Compound, Space group, System, Theory, Result
rhombohedral Al4C3, -, "uniaxially strained by +3% along [0001], zero transverse strain", PBE+D3(BJ), elastic strain energy 11.64 meV per atom; uniaxial tensile stress (negative in compression) 10.24 GPa
TiTaSi2, Immm, +2% biaxial strain in the (010) plane, MACE-MPA-0 (machine-learned potential), elastic strain energy 10.75 meV per atom; average in-plane stress (σ_xx + σ_yy)/2 (tensile > 0) 5.193 GPa
rhombohedral Sb, R-3m, -2.25% biaxial strain in the (10-10) plane, DFT (PBEsol), elastic strain energy 6.706 meV per atom; average in-plane stress (σ_xx + σ_yy)/2 (tensile > 0) -1.696 GPa
rhombohedral Sc4Al3N7, R-3m, ε_biax = -3% in the (0001) plane, PET-MAD-S 1.6 (machine-learned potential), elastic strain energy 32.71 meV per atom; average in-plane stress (σ_xx + σ_yy)/2 (tensile > 0) -18.55 GPa
tetragonal Ba2NbSnO6, P4/mmm, ε_biax = +1.6% in the (110) plane, PET-OMat-S (machine-learned potential), elastic strain energy 4.891 meV per atom; average in-plane stress (σ_xx + σ_yy)/2 (tensile > 0) 3.211 GPa
tetragonal TiNiAl2, I4/mmm, uniaxial strain ε = +3% along [001], MACE-MPA-0 (machine-learned potential), elastic strain energy 3.529 meV per atom; uniaxial tensile stress (negative in compression) 2.629 GPa
zinc-blende CdS, F-43m, "(001)-plane biaxial strain: -3%, cell clamped out of plane", Stillinger-Weber (force field), elastic strain energy 21.37 meV per atom; average in-plane stress (σ_xx + σ_yy)/2 (tensile > 0) -4.860 GPa
MgSiO3, C2/m, "+4.5% biaxial strain in the (001) plane, other dimensions held", rigid-ion Morse (force field), elastic strain energy 39.12 meV per atom; average in-plane stress (σ_xx + σ_yy)/2 (tensile > 0) 12.08 GPa
rhombohedral Pt3NiAl4, R3, ε_biax = -2.4% in the (0001) plane, MACE-MPA-0 (machine-learned potential), elastic strain energy 16.74 meV per atom; average in-plane stress (σ_xx + σ_yy)/2 (tensile > 0) -8.088 GPa
rhombohedral ordered InAl0.5Ga0.5O3, R3, ε_biax = -1% in the (0001) plane, PET-OMat-S (machine-learned potential), elastic strain energy 2.686 meV per atom; average in-plane stress (σ_xx + σ_yy)/2 (tensile > 0) -3.976 GPa
trigonal ordered In0.5Ga0.5As, P3m1, ε_biax = -0.8% in the (0001) plane, MACE-MPA-0 (machine-learned potential), elastic strain energy 1.230 meV per atom; average in-plane stress (σ_xx + σ_yy)/2 (tensile > 0) -0.930 GPa
GeSi7, Pm, +1.5% shear strain between [010] and [100], Tersoff (force field), elastic strain energy 0.670 meV per atom; τ 0.700 GPa
rhombohedral Pt4Bi7Sb, R3, ε_biax = -1.6% in the (0001) plane, PET-OMat-S (machine-learned potential), elastic strain energy 4.010 meV per atom; average in-plane stress (σ_xx + σ_yy)/2 (tensile > 0) -1.568 GPa
rhombohedral Ag3AsO3, R3c, ε_biax = -1% in the (0001) plane, SevenNet-0 (machine-learned potential), elastic strain energy 0.742 meV per atom; average in-plane stress (σ_xx + σ_yy)/2 (tensile > 0) -0.831 GPa
orthorhombic Nb3WO8, Cmmm, ε_biax = +2% in the (010) plane, PET-OMat-S (machine-learned potential), elastic strain energy 13.66 meV per atom; average in-plane stress (σ_xx + σ_yy)/2 (tensile > 0) 8.070 GPa
monoclinic Mg5ZnO6, C2/m, "(001)-plane biaxial strain: +2%, cell clamped out of plane", PET-MAD-S 1.6 (machine-learned potential), elastic strain energy 8.893 meV per atom; average in-plane stress (σ_xx + σ_yy)/2 (tensile > 0) 7.269 GPa